DFT results

crystal & space group & case & theory & remark & result \\
\hline
Zr2O & Pnnm & (001) facet, 9.6 Å film & r2SCAN & - & calculated band gap 0.0 eV \\
VOF2 & Imm2 & sheet, 3 layers & HSE06+D3 & - & net magnetic moment 0.2 μB/atom \\
Ca3Pd4Sn2 & C2/m & - & HISS & - & calculated band gap 0.0 eV \\
TiAuAl & I4mm & silicon replacing aluminum (Si_Al), 1 in 9 & r2SCAN & - & density of states within about 0.4 eV of the Fermi level 0.499 states/eV per atom \\
NbRhNi2 & Pmmn & - & SevenNet-l3i5 (machine-learned potential) & - & volume 13 Å³/atom \\
Co4FeNi3 & P-6m2 & - & PBEsol & - & calculated band gap 0.0 eV \\
Ta2Pd18In3Ga & I4/mmm & - & HSE06 & doubtful: it includes the strain energy of another functional's geometry & formation energy -0.7 eV/atom \\
Ca3Mg4Y2 & - & slab model of the (0001) surface, about 10 Å thick (on the ordered crystal's own axes), with Sr for the outermost Ca & PBEsol & - & mean distance to the nearest neighbour 3.295 Å; height between the outermost atoms 9.288 Å; distance from a replaced site to the nearest atom of the rest of the film 3.466 Å \\